Relaxed structures from a DFT study of SiH2Cl adsorbed on Ru/Si-terminated CsCl-type RuSi(110) precovered with 6.2 CO per nm²

They can include metastable forms and reference structures, such as a clean host or a free molecule. Learned potentials proposed many of the starting structures, and made any amorphous part.

A slab (C6ClH2O6Ru32Si33), relaxed in rev-vdW-DF2 with the first 32 atoms held:
80
Lattice="10.1525 0 0 -3.3842 9.5719 0 0 0 22.5" pbc="T T F"
Ru 0.846 1.196 6
Si 3.384 1.196 6
Ru 5.922 1.196 6
Si 8.46 1.196 6
Si 0 3.59 6
Ru 2.538 3.59 6
Si 5.076 3.59 6
Ru 7.614 3.59 6
Ru -0.846 5.982 6
Si 1.692 5.982 6
Ru 4.23 5.982 6
Si 6.768 5.982 6
Si -1.692 8.375 6
Ru 0.846 8.375 6
Si 3.384 8.375 6
Ru 5.922 8.375 6
Si 0 0 8.072
Ru 2.538 0 8.072
Si 5.076 0 8.072
Ru 7.614 0 8.072
Ru -0.846 2.393 8.072
Si 1.692 2.393 8.072
Ru 4.23 2.393 8.072
Si 6.768 2.393 8.072
Si -1.692 4.786 8.072
Ru 0.846 4.786 8.072
Si 3.384 4.786 8.072
Ru 5.922 4.786 8.072
Ru -2.538 7.179 8.072
Si 0 7.179 8.072
Ru 2.538 7.179 8.072
Si 5.076 7.179 8.072
Si 3.406 1.223 10.147
Si 8.45 1.18 10.148
Si 5.099 3.606 10.142
Si 1.661 5.93 10.15
Ru -0.86 6.002 10.148
Ru 4.265 5.969 10.135
Si 6.783 6.011 10.15
Si -1.69 8.403 10.138
Ru 0.817 8.41 10.134
Ru 0.838 1.206 10.174
Ru 5.935 1.186 10.176
Si -0.006 3.577 10.158
Ru 2.564 3.579 10.152
Ru 7.626 3.587 10.172
Si 3.366 8.349 10.153
Ru 5.91 8.38 10.182
Si 10.124 0.006 12.186
Si 1.7 2.431 12.205
Si 6.781 2.358 12.184
Ru 0.797 4.694 12.223
Si -1.649 4.807 12.189
Si 3.452 4.795 12.215
Ru 2.414 7.019 12.155
Si 4.978 7.127 12.218
Si -0.025 7.245 12.177
Si 1.681 9.486 12.205
Ru 2.598 0.118 12.304
Ru 9.238 2.311 12.342
Ru 4.306 2.497 12.31
Ru 6.007 4.887 12.299
Ru -2.456 7.273 12.311
Ru 4.151 9.451 12.353
H 0.783 4.775 13.989
C 2.5 0.151 14.203
C 4.457 2.347 14.205
C -0.818 2.4 14.238
C 6.245 4.716 14.181
Si 1.689 6.158 14.249
C 7.435 7.391 14.196
C 4.078 9.373 14.249
H 0.694 6.827 15.145
O 4.585 2.253 15.347
O 6.447 4.604 15.311
O 7.257 7.494 15.332
O 2.443 0.186 15.355
O -0.756 2.452 15.389
O 4.001 9.29 15.398
Cl 3.072 5.363 15.603

A slab (C6ClH2O6Ru32Si33), relaxed in rev-vdW-DF2 with the first 32 atoms held:
80
Lattice="10.1525 0 0 -3.3842 9.5719 0 0 0 22.5" pbc="T T F"
Ru 0.846 1.196 6
Si 3.384 1.196 6
Ru 5.922 1.196 6
Si 8.46 1.196 6
Si 0 3.59 6
Ru 2.538 3.59 6
Si 5.076 3.59 6
Ru 7.614 3.59 6
Ru -0.846 5.982 6
Si 1.692 5.982 6
Ru 4.23 5.982 6
Si 6.768 5.982 6
Si -1.692 8.375 6
Ru 0.846 8.375 6
Si 3.384 8.375 6
Ru 5.922 8.375 6
Si 0 0 8.072
Ru 2.538 0 8.072
Si 5.076 0 8.072
Ru 7.614 0 8.072
Ru -0.846 2.393 8.072
Si 1.692 2.393 8.072
Ru 4.23 2.393 8.072
Si 6.768 2.393 8.072
Si -1.692 4.786 8.072
Ru 0.846 4.786 8.072
Si 3.384 4.786 8.072
Ru 5.922 4.786 8.072
Ru -2.538 7.179 8.072
Si 0 7.179 8.072
Ru 2.538 7.179 8.072
Si 5.076 7.179 8.072
Ru 2.548 3.579 10.134
Ru 4.28 5.942 10.149
Ru -0.896 6.007 10.147
Ru 0.819 8.385 10.137
Ru 0.852 1.194 10.182
Si 3.375 1.185 10.155
Ru 5.916 1.195 10.173
Si 8.463 1.197 10.154
Si 0.012 3.605 10.162
Si 5.078 3.575 10.152
Ru 7.639 3.57 10.175
Si 1.725 6.024 10.156
Si 6.765 5.967 10.152
Si -1.701 8.374 10.15
Si 3.368 8.356 10.159
Ru 5.897 8.388 10.167
Ru 2.616 7.175 12.149
Si 10.14 0.002 12.186
Si 6.803 2.401 12.201
Si 1.705 2.482 12.207
Si 3.351 4.744 12.204
Si -1.665 4.795 12.202
Ru 0.856 4.89 12.178
Si -0.014 7.164 12.209
Si 5.064 7.188 12.197
Si 1.694 9.528 12.197
Ru 7.568 0.058 12.335
Ru -0.766 2.39 12.344
Ru 4.156 2.382 12.295
Ru 5.947 4.708 12.324
Ru 7.53 7.186 12.308
Ru -0.804 9.488 12.314
C 2.286 0.163 14.184
C 4.44 2.171 14.166
C -0.829 2.491 14.237
C 5.774 4.816 14.221
C -2.514 7.129 14.206
C 4.284 9.472 14.223
Si 1.143 5.14 14.553
Cl 2.302 6.952 14.869
O 2.092 0.324 15.311
O 4.631 2.018 15.294
H 1.962 4.126 15.292
O -0.852 2.567 15.39
O 5.653 4.874 15.367
H -0.061 5.406 15.396
O -2.456 7.097 15.358
O 4.355 9.389 15.372

A slab (C6ClH2O6Ru32Si33), relaxed in rev-vdW-DF2 with the first 32 atoms held:
80
Lattice="10.1525 0 0 -3.3842 9.5719 0 0 0 22.5" pbc="T T F"
Ru 0.846 1.196 6
Si 3.384 1.196 6
Ru 5.922 1.196 6
Si 8.46 1.196 6
Si 0 3.59 6
Ru 2.538 3.59 6
Si 5.076 3.59 6
Ru 7.614 3.59 6
Ru -0.846 5.982 6
Si 1.692 5.982 6
Ru 4.23 5.982 6
Si 6.768 5.982 6
Si -1.692 8.375 6
Ru 0.846 8.375 6
Si 3.384 8.375 6
Ru 5.922 8.375 6
Si 0 0 8.072
Ru 2.538 0 8.072
Si 5.076 0 8.072
Ru 7.614 0 8.072
Ru -0.846 2.393 8.072
Si 1.692 2.393 8.072
Ru 4.23 2.393 8.072
Si 6.768 2.393 8.072
Si -1.692 4.786 8.072
Ru 0.846 4.786 8.072
Si 3.384 4.786 8.072
Ru 5.922 4.786 8.072
Ru -2.538 7.179 8.072
Si 0 7.179 8.072
Ru 2.538 7.179 8.072
Si 5.076 7.179 8.072
Ru 2.547 3.583 10.134
Ru -0.898 6.01 10.147
Ru 0.822 8.385 10.137
Ru 0.856 1.193 10.182
Si 3.378 1.189 10.156
Ru 5.914 1.198 10.173
Si 8.462 1.196 10.154
Si 0.011 3.602 10.161
Si 5.081 3.579 10.153
Ru 7.642 3.57 10.173
Ru 4.284 5.942 10.151
Si 1.722 6.021 10.157
Si 6.767 5.97 10.153
Si -1.698 8.378 10.151
Si 3.367 8.354 10.16
Ru 5.896 8.391 10.166
Si 10.138 0.001 12.188
Si 6.805 2.402 12.201
Si 1.706 2.483 12.207
Si 3.347 4.746 12.204
Si -1.665 4.792 12.202
Ru 0.843 4.886 12.179
Si -0.012 7.167 12.206
Ru 2.619 7.162 12.15
Si 5.067 7.191 12.199
Si 1.695 9.527 12.198
Ru 7.555 0.055 12.334
Ru -0.764 2.375 12.343
Ru 4.159 2.401 12.295
Ru 5.97 4.714 12.324
Ru 7.531 7.206 12.308
Ru -0.788 9.497 12.313
C 2.281 0.184 14.179
C 4.45 2.183 14.164
C -0.842 2.486 14.235
C 5.764 4.845 14.216
C -2.472 7.122 14.202
C 4.284 9.461 14.22
Si 1.15 5.13 14.553
Cl 2.278 6.962 14.867
O 2.075 0.354 15.302
O 4.647 2.03 15.291
H 1.998 4.129 15.278
O -0.876 2.565 15.387
O 5.628 4.921 15.359
H -0.049 5.368 15.41
O -2.385 7.077 15.352
O 4.36 9.373 15.369

A slab (C6O6Ru32Si32), relaxed in rev-vdW-DF2 with the first 32 atoms held:
76
Lattice="10.1525 0 0 -3.3842 9.5719 0 0 0 22.5" pbc="T T F"
Ru 0.846 1.196 6
Si 3.384 1.196 6
Ru 5.922 1.196 6
Si 8.46 1.196 6
Si 0 3.59 6
Ru 2.538 3.59 6
Si 5.076 3.59 6
Ru 7.614 3.59 6
Ru -0.846 5.982 6
Si 1.692 5.982 6
Ru 4.23 5.982 6
Si 6.768 5.982 6
Si -1.692 8.375 6
Ru 0.846 8.375 6
Si 3.384 8.375 6
Ru 5.922 8.375 6
Si 0 0 8.072
Ru 2.538 0 8.072
Si 5.076 0 8.072
Ru 7.614 0 8.072
Ru -0.846 2.393 8.072
Si 1.692 2.393 8.072
Ru 4.23 2.393 8.072
Si 6.768 2.393 8.072
Si -1.692 4.786 8.072
Ru 0.846 4.786 8.072
Si 3.384 4.786 8.072
Ru 5.922 4.786 8.072
Ru -2.538 7.179 8.072
Si 0 7.179 8.072
Ru 2.538 7.179 8.072
Si 5.076 7.179 8.072
Ru 2.611 3.536 10.135
Ru 4.277 5.949 10.118
Ru -0.893 6.016 10.118
Si 1.692 5.982 10.133
Ru 0.773 8.429 10.134
Ru 0.82 1.22 10.167
Si 3.384 1.197 10.157
Ru 5.949 1.174 10.167
Si 8.46 1.196 10.162
Si 0.02 3.623 10.159
Si 5.084 3.586 10.166
Ru 7.619 3.586 10.174
Si 6.769 5.983 10.159
Si 3.364 8.341 10.159
Si -1.7 8.379 10.167
Ru 5.918 8.379 10.175
Ru 0.902 4.796 12.074
Ru 2.481 7.168 12.074
Si -0.013 0.036 12.196
Si 1.691 2.439 12.2
Si 6.782 2.358 12.196
Si -1.616 4.828 12.198
Si 4.999 7.138 12.197
Si 1.694 9.525 12.198
Ru 2.471 0.046 12.316
Ru 4.299 2.348 12.316
Ru 9.271 2.448 12.348
Si 3.367 4.832 12.316
Ru 5.885 4.817 12.303
Si 0.017 7.131 12.316
Ru -2.499 7.15 12.303
Ru 4.265 9.517 12.348
C 4.182 2.448 14.214
C -0.713 2.49 14.235
C 6.193 4.628 14.177
C 7.34 7.346 14.175
C -0.785 9.507 14.213
C 4.096 9.478 14.235
O 6.405 4.505 15.304
O 7.124 7.476 15.301
O -0.608 2.522 15.384
O 4.107 2.52 15.363
O -0.7 9.428 15.36
O 3.989 9.449 15.384
